Simulation summary

Compound & System & Functional & Remark & Mean H-La ICOHP (added H bonded to 1 La and 1 O) [eV] & Mean H-La bond order ICOBI (added H bonded to 1 La and 1 O) & Mean H-O ICOHP (added H bonded to 1 La and 1 O) [eV] & Mean H-O bond order ICOBI (added H bonded to 1 La and 1 O) \\
\hline
La$_{2}$O$_{3}$ (0001) facet (hexagonal phase, hydroxylated with OH, rearranged) after an areal HF uptake of 3.3 nm⁻² & periodic surface cell, 1.20 nm² in area & r2SCAN+rVV10 & a rebuilt layer, which a real surface needn't reach; from a provisional projection & -0.25 & 0.02 & -9.31 & 0.70 \\